{"compound": "monoclinic HfO2", "space_group": "P21/c", "system": "Ca on Hf's site next to Nb on Hf's site, charge 0, spin 1/2, about C1 symmetry, nucleus: O with 3 Hf at 2.04 to 2.19 Å, 2.79 Å from the atom with the most spin", "method": "hybrid DFT (HSE06)", "remark": "this charge is never the stable one; the sign means little, as η is near 1", "quadrupole coupling eQVzz/h of ¹⁷O [MHz]": 1.38, "field-gradient asymmetry η": 0.98}
{"compound": "wurtzite ZnO", "space_group": "P63mc", "system": "Cu on Zn's site next to S on O's site, charge 0, spin 1/2, about Cs symmetry, nucleus: O with 3 Zn at 1.94 Å and 1 Cu at 2.12 Å, 2.12 Å from the atom with the most spin", "method": "hybrid DFT (HSE06)", "quadrupole coupling eQVzz/h of ¹⁷O [MHz]": 1.88, "field-gradient asymmetry η": 0.40, "net spin on the atom (in its Voronoi cell) [electrons]": 0.003, "net p spin on the atom (in its PAW sphere) [electrons]": 0.004}
{"compound": "ordered Hf0.5Zr0.5O2", "space_group": "Pc", "system": "magnesium–tungsten defect pair (Mg_Hf–W_Hf), polar orthorhombic phase, Hf and Zr in alternate (001) planes, charge +1, spin 1/2, about C1 symmetry, nucleus: O with 1 Mg at 2.10 Å, 1 Hf at 2.28 Å and 1 Zr at 2.28 Å, with the most spin", "method": "r2SCAN on HSE06 geometries", "quadrupole coupling eQVzz/h of ¹⁷O [MHz]": -13.7, "net spin on the atom (in its Voronoi cell) [electrons]": 0.811}
{"compound": "hafnon (HfSiO4)", "system": "lanthanum–lanthanum defect pair (La_Hf–La_Hf), charge 0, spin 1, about C1 symmetry, nucleus: O with 1 Si at 1.60 Å, 1 Hf at 2.11 Å and 1 La at 2.52 Å, 7.0 Å from the atom with the most spin", "method": "r2SCAN on HSE06 geometries", "remark": "the defect's images may have set the spin's place", "quadrupole coupling eQVzz/h of ¹⁷O [MHz]": 3.28, "net spin on the atom (in its Voronoi cell) [electrons]": 0.148}
{"compound": "MgO", "space_group": "Fm-3m", "system": "boron–vacancy defect pair (B_Mg–V_O), charge 0, spin 1/2, about Cs symmetry, nucleus: O with 6 Mg at 2.05 to 2.12 Å, 4.18 Å from the atom with the most spin, mean of 2 alike", "method": "r2SCAN on HSE06 geometries", "quadrupole coupling eQVzz/h of ¹⁷O [MHz]": -0.15, "net spin on the atom (in its Voronoi cell) [electrons]": 0.018}
{"compound": "baddeleyite (ZrO2)", "system": "platinum substitutional on zirconium, charge -1, spin 1/2, about C1 symmetry, nucleus: O with 1 Pt at 1.99 Å and 2 Zr at 2.06 to 2.09 Å, 1.99 Å from the atom with the most spin", "method": "r2SCAN on HSE06 geometries", "remark": "this charge is never the stable one", "quadrupole coupling eQVzz/h of ¹⁷O [MHz]": -5.92, "net spin on the atom (in its Voronoi cell) [electrons]": 0.011}
{"compound": "hexagonal La2O3", "space_group": "P-3m1", "system": "F on O's site next to Sr on La's site, charge +1, spin 1/2, on the O site with 6 La at a mean 2.73 Å, about C1 symmetry, nucleus: O with 3 La at 2.34 to 2.49 Å and 1 Sr at 2.43 Å, 3.06 Å from the atom with the most spin", "method": "r2SCAN on HSE06 geometries", "remark": "a lower, rearranged state exists", "quadrupole coupling eQVzz/h of ¹⁷O [MHz]": -2.01, "net spin on the atom (in its Voronoi cell) [electrons]": 0.083}
{"compound": "monoclinic Ga2O3", "system": "strontium substitutional on gallium, charge +2, spin 3/2, on the Ga site with 6 O at a mean 2.00 Å, about Cs symmetry, nucleus: O with 3 Ga at 1.87 to 2.09 Å, 2.33 Å from the atom with the most spin, mean of 2 alike", "method": "r2SCAN on HSE06 geometries", "remark": "a lower, rearranged state exists; a state with opposed spins is lower; the ground state is unsure", "quadrupole coupling eQVzz/h of ¹⁷O [MHz]": -3.73, "net spin on the atom (in its Voronoi cell) [electrons]": 0.380}
{"compound": "rutile SnO2", "space_group": "P42/mnm", "system": "In on Sn's site next to Sb on Sn's site, charge +1, spin 1/2, about Cs symmetry, nucleus: O with 2 Sn at 2.15 to 2.17 Å and 1 In at 2.28 Å, with the most spin", "method": "r2SCAN on HSE06 geometries", "quadrupole coupling eQVzz/h of ¹⁷O [MHz]": -7.95, "net spin on the atom (in its Voronoi cell) [electrons]": 0.645}
{"compound": "low quartz (SiO2)", "system": "gallium–tin defect pair (Ga_Si–Sn_Si), charge 0, spin 1/2, about C1 symmetry, nucleus: O with 1 Si at 1.59 Å and 1 Ga at 1.75 Å, 2.78 Å from the atom with the most spin", "method": "r2SCAN on HSE06 geometries", "quadrupole coupling eQVzz/h of ¹⁷O [MHz]": -4.97, "net spin on the atom (in its Voronoi cell) [electrons]": 0.045}
{"compound": "ZrSiO4", "space_group": "I41/amd", "system": "F on O's site next to P on Si's site, charge -1, spin 1/2, about C1 symmetry, nucleus: O with 1 Si at 1.62 Å and 2 Zr at 2.21 to 2.24 Å, 5.65 Å from the atom with the most spin", "method": "r2SCAN on HSE06 geometries", "remark": "this charge is never the stable one; the sign means little, as η is near 1", "quadrupole coupling eQVzz/h of ¹⁷O [MHz]": -2.67}
{"compound": "corundum (Al2O3)", "system": "platinum substitutional on aluminum, charge -1, spin 1, about C3 symmetry, nucleus: O with 4 Al at 1.81 to 2.01 Å, 4.23 Å from the atom with the most spin, mean of 3 alike", "method": "r2SCAN on HSE06 geometries", "remark": "the sign means little, as η is near 1", "quadrupole coupling eQVzz/h of ¹⁷O [MHz]": 2.06}
{"compound": "cubic Y2O3", "space_group": "Ia-3", "system": "zinc substitutional on yttrium, charge 0, spin 1/2, on the Y site with 6 O at a mean 2.28 Å, about C1 symmetry, nucleus: O with 4 Y at 2.26 to 2.37 Å, 2.79 Å from the atom with the most spin", "method": "DD-PBE0 on HSE06 geometries", "remark": "a lower, rearranged state exists; the sign means little, as η is near 1", "quadrupole coupling eQVzz/h of ¹⁷O [MHz]": 1.07}